Calculated properties

- K2NaFeF6 in Fm-3m: r2SCAN+U volume 14.3 Å³ per atom
- coesite (silicon(IV) oxide) in C2/c: DD-r2SCANH excess of the least direct gap over the band gap by DD-r2SCANH 0.20 eV
- β1-NiZn in P4/mmm: DFT-r2SCAN resistivity at 300 K of a square wire 8 nm wide in r2SCAN 10.6 μΩ cm
- (312) Nb6SnSb surface in Pm-3: DFT-r2SCAN surface energy 2.17 J/m²